PET-OMat-S (machine-learned potential) run on Y2Ni2Te (P-6m2, No. 187) finished: volume = 22 A^3/atom
r2SCAN run on Ba3O2Se (P-3m1, No. 164) (remark: without LO-TO splitting) finished: maximum zone-center phonon frequency (no LO-TO splitting) = 346 cm⁻¹
optPBE-vdW run on Sn4S6TeSe (Cm, No. 8) finished: density of states within about 0.4 eV of the Fermi energy = 0.141 states/eV per atom
PBEsol run on Rb2CrBr4 (I4/mmm, No. 139) finished: volume = 32 A^3/atom